According to DFT (r2SCAN), rhombohedral ScZn2BiO6 [R3, rhombohedral] (remark: doubtful) has a hole mass (harmonic mean over directions) of 3.463 m_e.